Simulation summary

compound	symmetry	system	functional	remark	substitutional energy [eV]
monoclinic Ga2S3	Cc	Sb substituting for Ga (site 1 of 2), 1 in 24	r2SCAN	-	2.42
Ti$_{3}$V$_{8}$Zr	No. 156	Hf-on-Ti substitution (next to 1 Ti, 12 V and 3 Zr), 1/9 substitution	HSE06	-	-0.10
CoCrFeO4	Imma	Pb substituting for Fe, 1 in 4	HSE06	not the ground state; doubtful: it includes the strain energy of another functional's geometry	2.87
AgLaMg$_{2}$	No. 216	Sr-on-La substitution, 1/8 substitution	PBEsol	-	0.68
MgLaRhSi2	I-4m2	Al substituting for Si, 1 in 10	PBEsol	-	0.99
Cr$_{5}$Pt$_{3}$	No. 65	Fe-on-Pt substitution (next to 8 Cr and 4 Pt), 1/12 substitution	BEEF-vdW	doubtful: it includes the strain energy of another functional's geometry	0.30
Mg2C3	C2/m	Sb substituting for Mg, 1 in 24	PBEsol	-	4.13
Al$_{8}$P$_{5}$Sb$_{3}$	No. 38	Si-on-P substitution (site 1 of 4), 1/20 substitution	PET-MAD-S 1.6 (machine-learned potential)	-	1.88